{"formula": "Hf5Al", "sg": "Cmmm, no. 65", "xc": "SCAN", "density of states within about 0.2 eV of the Fermi energy [states/eV per atom]": 1.013}
{"formula": "Nb2Pt", "sg": "I4/mcm, no. 140", "xc": "PET-MAD-S 1.6 (machine-learned potential)", "V/N [Å3/atom]": 17.7}